orthorhombic Mg2GaPN4 (Pmn21), Ga_N, Wyckoff position 4b at (0.22, 0.81, 0.09)
functional: r2SCAN with HSE06 band edges
remark: further charges may be stable
unpaired-spin count for q = -2: 0.00

orthorhombic Sr7GeN6 (Pbcn), Li_Sr, Wyckoff position 8d at (0.04, 0.24, 0.52)
functional: r2SCAN with HSE06 band edges
remark: further charges may be stable
unpaired-spin count for q = 0: 1
unpaired-spin count for q = -1: 0.00

1T-tin diselenide, Ni_Sn
functional: r2SCAN+rVV10 with HSE06 band edges
unpaired-spin count for q = +2: 0.00
unpaired-spin count for q = +1: 1
unpaired-spin count for q = 0: 0.00
unpaired-spin count for q = -1: 1

hexagonal W3Se4S2 (P-6m2), S_W, Wyckoff position 2h (1/3, 2/3, 0.32)
functional: r2SCAN+rVV10 with HSE06 band edges
remark: further charges may be stable; The perfect crystal gains by a distortion that a defect or a carrier set off in another calculation, so it is probably unstable at 0 K, and these numbers are for the undistorted form
unpaired-spin count for q = +1: 1
unpaired-spin count for q = 0: 0.00
unpaired-spin count for q = -1: 1

tausonite (strontium titanate), Ta_Sr
functional: r2SCAN with HSE06 band edges
remark: further charges may be stable; The perfect crystal gains by a distortion that a defect or a carrier set off in another calculation, so it is probably unstable at 0 K, and these numbers are for the undistorted form
unpaired-spin count for q = +3: 0.00
unpaired-spin count for q = +2: 1

sellaite (magnesium fluoride), Cl_F
functional: r2SCAN with HSE06 band edges
unpaired-spin count for q = +1: 1
unpaired-spin count for q = 0: 0.00

orthorhombic Sr2YAlTe5 (Cmc21), V_Al
functional: r2SCAN+rVV10 with HSE06 band edges
unpaired-spin count for q = +2: 1
unpaired-spin count for q = +1: 0.00
unpaired-spin count for q = -1: 0.00
unpaired-spin count for q = -2: 1
unpaired-spin count for q = -3: 0.00

Ca3B2N4 (Pnnm), O on N's site, site 4g at 0.44 0.73 0
functional: r2SCAN with HSE06 band edges
remark: further charges may be stable
unpaired-spin count for q = +1: 0.00
unpaired-spin count for q = 0: 1

NASICON-type NaSn2(PO4)3 (R-3c), Na_Sn
functional: r2SCAN with HSE06 band edges
remark: further charges may be stable
unpaired-spin count for q = 0: 3
unpaired-spin count for q = -2: 1
unpaired-spin count for q = -3: 0.00

Mg2Ti3O8 (P63mc), Mg on Ti's site
functional: r2SCAN with HSE06 band edges
remark: further charges may be stable
unpaired-spin count for q = 0: 2
unpaired-spin count for q = -1: 1
unpaired-spin count for q = -2: 0.00

monoclinic Li3Zn2SbO6 (C2/m), Li_Zn
functional: r2SCAN with HSE06 band edges
remark: further charges may be stable
unpaired-spin count for q = 0: 1
unpaired-spin count for q = -1: 0.00

Lu2WO6 (P212121), Mg on Lu's site, site 4a at 0.01 0.1 0.47
functional: r2SCAN with HSE06 band edges
unpaired-spin count for q = +1: 0.00
unpaired-spin count for q = 0: 1
unpaired-spin count for q = -1: 0.00